DFT (r2SCAN) run on KBiMgF6 [#163] finished: hole mass (in the ab plane) = 7.3 m_e
r²SCAN+U run on DyFe2PaO8 [#119] finished: hole mass (in the ab plane) = 1.1 m_e, hole mass (along c) = 4.9 m_e
DFT (r2SCAN) run on Na3LiZr3Se8 [#166] finished: hole mass (in the ab plane) = 0.75 m_e, hole mass (along c) = 2.3 m_e
r²SCAN+rVV10 run on TlNb2PS10 [#7] finished: hole mass (at 7° from a) = 1.3 m_e, hole mass (at 7° from the normal to the ab plane) = 2.1 m_e, hole mass (along b) = 42 m_e
DFT (r2SCAN) run on Ca2ScPuN4 [#10] finished: hole mass (along b) = 0.52 m_e, hole mass (at 15° from the normal to the bc plane) = 2.2 m_e, hole mass (at 15° from c) = 7.2 m_e
DFT (r2SCAN) run on BiMnIn2S6 [#2] finished: hole mass (at 12° from [11−1]) = 1.5 m_e, hole mass (at 15° from [111]) = 2.2 m_e, hole mass (at 25° from [1−10]) = 5.4 m_e
DFT (r2SCAN) run on AuCrSe2 [R-3m] finished: hole mass (in the ab plane) = 0.57 m_e, hole mass (along c) = 0.52 m_e
r²SCAN+U run on Mg14MnFeO16 [Pmmm] finished: hole mass (along a) = 8.8 m_e
r²SCAN+rVV10 run on K2VSe2S [P-1] finished: hole mass (at 4° from a) = 3.1 m_e, hole mass (at 18° from [01−1]) = 16 m_e, hole mass (at 11° from [1−1−1]) = 22 m_e
DFT (r2SCAN) run on Ac3Tc2O10 [C2/m] finished: hole mass (at 5° from [101]) = 5.2 m_e, hole mass (along b) = 9.8 m_e, hole mass (at 12° from [10−1]) = 32 m_e
r²SCAN+U run on Ba2HfMoO6 [I4/mmm] finished: hole mass (in the ab plane) = 4.9 m_e, hole mass (along c) = 4.4 m_e
DFT (r2SCAN) run on Sm3CoAlS7 [#173] finished: hole mass (in the ab plane) = 14 m_e, hole mass (along c) = 2.6 m_e
r²SCAN+rVV10 run on TlCuRuCl6 [P21] finished: hole mass (along a) = 2.7 m_e, hole mass (along b) = 5.0 m_e, hole mass (normal to the ab plane) = 13 m_e
DFT (r2SCAN) run on RbTh2(PO4)3 [C2/c] finished: hole mass (along b) = 2.1 m_e, hole mass (at 4° from c) = 5.4 m_e, hole mass (at 4° from the normal to the bc plane) = 29 m_e
r²SCAN+rVV10 run on Cs2VTe2Se [#12] finished: hole mass (along b) = 3.2 m_e, hole mass (at 2° from c) = 24 m_e
r²SCAN+U run on Na3Cr4F12 [#148] finished: hole mass (in the ab plane) = 3.8 m_e, hole mass (along c) = 4.3 m_e